crystal	case	functional	centre-to-ligand S–H distance [angstrom]	internuclear separation R(S–O) [angstrom]	hydrogen–sulfur–oxygen angle [°]
gaseous SH(OMe)	name: hydrido(methoxo)sulfur	ωB97X-D3(BJ)	1.348	1.647	99